tetragonal Mg2TcH7 [I4/mmm, #139] | r2SCAN (remark: the magnetic order is undecided) | net magnetization 0.07 Bohr magnetons per atom